{"formula": "CoSi", "sg": "P213, cubic", "case": "Co randomly substituted for Si, defect concentration 24% on the Si sublattice, 12.0 per 100 sites overall, FM starting configuration", "xc": "GGA-PBEsol", "density of states at the Fermi level [states/(eV atom)]": 0.86}
{"formula": "*SiHCH2CHCH2 → *SiCH2CHCH2 + *H on CoSi2(111) (Si-terminated)", "xc": "harmonic transition-state theory on rev-vdW-DF2", "remark": "this method missed its lab check on barriers", "log10 of the forward rate constant in s⁻¹ at 200 °C": 4.9, "log10 of the forward rate constant in s⁻¹ at 300 °C": 6.5, "log10 of the forward rate constant in s⁻¹ at 400 °C": 7.7, "log10 of the reverse rate coefficient in s⁻¹ per surface site at 300 °C, for unit coverages of the reacting species": 4.1}
{"formula": "an O vacancy near the interface of amorphous Al2O3 on β-Ga2O3(-201)", "case": "1.1 Å into the β-Ga2O3 from interface 1, total charge 0, reaction: the O vacancy + H2 → 2 H on its cations", "xc": "r²SCAN", "remark": "one path at one site in one model; not checked against measurements", "energy of the reaction-path starting point relative to the neutral site and H2 at infinite separation [eV]": 2.44, "ETS relative to neutral site + H2(g) [eV]": 2.67, "EFS − E(site⁰) − E(H2, gas) [eV]": 1.36}
{"formula": "gas-phase ligand-exchange reaction MoOF4 + AlCl3 → MoOClF3 + AlCl2F", "xc": "ωB97M-V//ωB97X-D3(BJ)", "remark": "not checked against measurements", "ΔH of reaction at 298 K [kJ mol⁻¹]": -1.8, "molar Gibbs energy change on reaction at 100 °C and a pressure of 1 bar [kJ mol⁻¹]": -9.3, "molar Gibbs energy change on reaction at 200 °C and a pressure of 1 bar [kJ mol⁻¹]": -11.3, "molar Gibbs energy change on reaction at 300 °C and a pressure of 1 bar [kJ mol⁻¹]": -13.3, "molar Gibbs energy change on reaction at 400 °C and a pressure of 1 bar [kJ mol⁻¹]": -15.3}
{"formula": "bare Cu(111)", "case": "H2O adsorbed on a full inhibitor layer of pivalic acid (bound by tBuCOOH → C5H9O2* + ½ H2; 3.4 per nm²), 1.48 nm² cell", "xc": "transition-state theory on r2SCAN+rVV10", "remark": "this method missed its lab check on layers' densities and losses", "Ea(molecular desorption, 250 °C) in the Arrhenius rate law [eV]": 1.08, "log10 of the pre-exponential factor for molecular desorption in s⁻¹ at 250 °C": 16.7, "log10 of the molecular desorption rate constant in s⁻¹ at 150 °C": 3.8, "log10 of the molecular desorption rate constant in s⁻¹ at 250 °C": 6.3, "log10 of the molecular desorption rate constant in s⁻¹ at 350 °C": 8.0, "log10 of the molecular desorption rate constant in s⁻¹ at 450 °C": 9.2}
{"formula": "zircon-type ZrSiO4", "case": "arsenic diffusing interstitially, path: the lowest for long-range travel along one line, charge -1", "xc": "GGA-PBEsol", "remark": "not checked against measurements", "migration energy barrier [eV]": 0.60}
{"formula": "the gas-phase dissociative electron attachment e⁻ + BCl(OiPr) → BCl + OiPr⁻", "xc": "PBE0-D3(BJ)//ωB97X-D3(BJ)", "remark": "not checked against measurements", "thermodynamic energy threshold E_thr at 0 K [eV]": 2.75}
{"formula": "clean Ru(0001)", "case": "reaction C2H3O2* + H2O → AcOH + OH* at a full inhibitor layer of acetic acid (bound by AcOH → C2H3O2* + ½ H2; 7.6 per nm²), surface cell area 1.57 nm²", "xc": "optB88-vdW//r2SCAN+rVV10", "remark": "r2SCAN+rVV10 missed its lab check on layers' densities and losses; includes a rearrangement of the surface", "activation energy from the adsorbed state [eV]": 1.21}
{"formula": "(33-61) twin boundary in WC-type WC", "xc": "r2SCAN + Landauer transport", "remark": "this method missed its lab check on pure metals' clean boundaries", "AR [fΩ m²]": 10.5, "mean electron reflection probability [%]": 73.9, "specific Landauer conductance (per unit area) [×10¹⁵ S/m²]": 0.07057}
{"formula": "hydroxylated monoclinic ZrO2(-111), with 4.5 bridging OH per nm²", "case": "reaction Zr(NMe2)4 → Zr(NMe2)3* + NMe2* (Zr(NMe2)4 = tetrakis(dimethylamido)zirconium) at a full inhibitor layer of (dimethylamino)trimethylsilane (bound by SiMe3(NMe2) + H* → SiC3H9* + C2H7N; 3.0 per nm²), less one molecule per cell,, 1.33 nm² cell", "xc": "optB88-vdW//r2SCAN+rVV10", "remark": "not checked against measurements; other bonds change too", "reaction energy to the adsorbed products, relative to the separated reactants [eV]": -1.68}
{"formula": "iridium adatom on rhodium (100)", "xc": "transition-state theory on r2SCAN+rVV10", "remark": "this method missed its lab check on barriers; the program warned about an electronic state; functionals disagree on its spin", "per-path rate constant for hopping in the lowest-barrier direction at 25 °C [s⁻¹]": 1.8e-08, "per-path rate constant for hopping in the lowest-barrier direction at 100 °C [s⁻¹]": 0.00020, "per-path rate constant for hopping in the lowest-barrier direction at 250 °C [s⁻¹]": 7.8, "per-path rate constant for hopping in the lowest-barrier direction at 400 °C [s⁻¹]": 2800}
{"formula": "gaseous In(CH2tBu)Cl2", "case": "name: dichloro(neopentyl)indium", "xc": "B2GP-PLYP-D3(BJ)//ωB97X-D3(BJ)", "remark": "not checked against measurements; the ion is at best metastable", "IE_ad [eV]": 9.16}
{"formula": "clean Mo(110)", "case": "C atom (bonded to 3 H and C, and to Mo of the surface) of intact adsorbed acetylacetone (enol), coverage = 0.89/nm2", "xc": "r2SCAN ΔSCF on r2SCAN+rVV10 geometries", "remark": "not checked against measurements", "core-level C 1s binding-energy shift (relative to C bonded to 3 H and C in gaseous Hacac, 1.49 Å from its heavy neighbour, after adding the adsorbate-free surface's work function) [eV]": -1.44, "initial-state part of the C 1s shift (relative to C bonded to 3 H and C in gaseous Hacac, 1.49 Å from its heavy neighbour, after adding the adsorbate-free surface's work function) [eV]": 1.52, "final-state (screening) part of the C 1s shift (relative to C bonded to 3 H and C in gaseous Hacac, 1.49 Å from its heavy neighbour, after adding the adsorbate-free surface's work function) [eV]": -2.96}
{"formula": "beta-Si3N4", "case": "v(N)-Ti(Si), charge -3, spin 1, on the N site with 3 Si at a mean 1.74 Å, about Cs symmetry, nucleus: Si with 4 N at 1.67 to 1.77 Å, 2.95 Å from the atom with the most spin, mean of 2 alike", "xc": "HSE", "remark": "the ground state is unsure", "spin-up minus spin-down electron count in the atom's Voronoi cell [electrons]": 0.024, "integrated s spin density inside the atomic PAW sphere [electrons]": 0.002, "p-orbital spin population in the atom's PAW sphere [electrons]": 0.003, "atomic d spin population ρd (PAW sphere) [electrons]": 0.004}
{"formula": "excess fluorine atom in a-Ti42Si8N50", "case": "in one cell, at the highest saddle of the easiest endless path, with nearby atoms Ti 2.01, Ti 2.03, Ti 2.07, N 2.30, Ti 2.49 Å away, without zero-point energy", "xc": "PBEsol on rescaled r2SCAN geometries", "remark": "not checked against measurements; for H in metallic glasses such barriers are mostly above the measured ones; a learned potential made the glass", "energy barrier to permeation per permeating atom measured from gas-phase F2 [eV]": -1.88}
{"formula": "hydroxyl-covered (0001) face of alpha-Al2O3 bearing 15.3 bridged OH groups per square nanometre", "case": "Si atom (in C4H12NSi; bonded to 2 H and N, and to O of the surface) of the adsorbed product of the step O-H* + SiH2(NEt2)2 → O-SiH2(NEt2)* + HNEt2, coverage = 0.73/nm2", "xc": "HSE06 ΔSCF on r2SCAN+rVV10 geometries", "remark": "not checked against measurements; the product may have lower forms", "core-level Si 2p3/2 binding-energy shift (relative to Si bonded to 2 H and 2 N in gaseous SiH2(NEt2)2) [eV]": -0.61}